Calculated properties

niobium monoarsenide (I41md), (110)-oriented surface, film thickness 8.5 Å / DFT-PBEsol / electron work function 4.1 eV
R8 germanium (R-3), (11-20)-oriented surface, 17.3 Å film with H-terminated surfaces / DFT-PBE / electron work function 4.1 eV
phi-AgIn2 (I4/mcm), (101)-oriented surface, film thickness 8.9 Å / DFT-r2SCAN / electron work function 4.0 eV
Zr2Ir (I4/mcm), (101)-oriented surface, film thickness 4.3 Å / DFT-r2SCAN / electron work function 3.6 eV
AlCu (P4/mmm), (110) surface, 15.8 Å film / DFT-PBEsol / electron work function 4.6 eV
TaNiAl2 (I-4m2), (100) surface, 7.6 Å film / vdW-DF2 / electron work function 3.9 eV
chromium tetraboride (Immm), (110)-oriented surface, film thickness 9.6 Å / BLYP (remark: doubtful) / electron work function 4.9 eV
ditantalum carbide, (10-10)-oriented film, ~11 Å thick / DFT-PBEsol / electron work function 3.7 eV